Task: estimate the DFT (PBE) result for TaTi3Si4 [Pmmm].
Answer: heat of formation -0.5 eV/atom

Task: estimate the DFT (PBEsol) result for the (11-20) surface of Ti2PtNiGe2 [R3m] (8.1 Å film).
Answer: average nearest-neighbor distance ⟨d_NN⟩ 2.389 angstrom, film thickness (nucleus to nucleus) 6.165 angstrom and closest atom–atom distance 2.332 angstrom

Task: estimate the DFT (PBE) result for MgSiO3 [C2/m] (remark: doubtful).
Answer: hole effective mass m_h* harmonically averaged over directions 9.257 mₑ

Q: What does TPSS give for a neutral Se-on-Pb antisite in rock-salt PbSe [Fm-3m] (32-atom cell, Pb-rich) (remark: doubtful: it includes the strain energy of another functional's geometry)?
A: The E_form is 3.9 eV.

Q: What does MACE-MPA-0 (machine-learned potential) give for YNbO4 [P2/c]?
A: The K_0 is 143 GPa.

Task: estimate the HSE06@PBE result for the ordered Ga0.75Al0.25As0.5P0.5 (010) surface [Cm] (7.9 Å thick).
Answer: calculated smallest direct gap 2.269 eV

Q: What does DFT (PBE) give for 3R-CuInO2?
A: The heat of formation is -1.1 eV/atom.

Task: estimate the DFT (PBE) result for the (10-11) surface of GeP3 [R-3m] (15.4 Å film).
Answer: E_vac − E_F 4.3 eV

Task: estimate the DFT-LDA result for Sb substituting for Sn (next to 6 Se) in TiSn3S4Se4 [P3m1] (1 in 9) (remark: doubtful: it includes the strain energy of another functional's geometry).
Answer: ΔE_sub 0.7 eV

Q: What does PBE0@PBE give for a (010)-oriented surface of alumotantite (AlTaO4) (11.4 Å thick)?
A: The calculated energy gap is 6.0 eV.

Q: What does PBE+D3(BJ) give for a (0001)-oriented film of Si3N4 (around 7 angstroms thick, outermost nitrogen swapped out for antimony)?
A: The ionization energy is 5.2 eV.

Q: What does HSE06@PBE give for BiBr3 [C2/m]?
A: The calculated energy gap is 3.5 eV.